Simulation summary

r2SCAN+rVV10 gives the reaction O-[C4H12NSi]* + MoOF4 → O-MoOF3* + [C4H12NSi]F at a full inhibitor layer of bis(dimethylamino)dimethylsilane (bound by SiMe2(NMe2)2 + H* → SiC4H12N* + C2H7N; 2.1 per nm²) on OH-terminated amorphous SiO₂ (4.1 OH nm⁻²) (1.45 nm² of surface per supercell) (remark: one patch of a glass that a learned potential made; the slab has a lower form) a reacting Si-F distance at the transition state of 2.02 Å, a reacting Mo-O distance at the transition state of 2.13 Å, a reacting Si-O distance at the transition state of 1.98 Å and a reacting Mo-F distance at the transition state of 2.01 Å.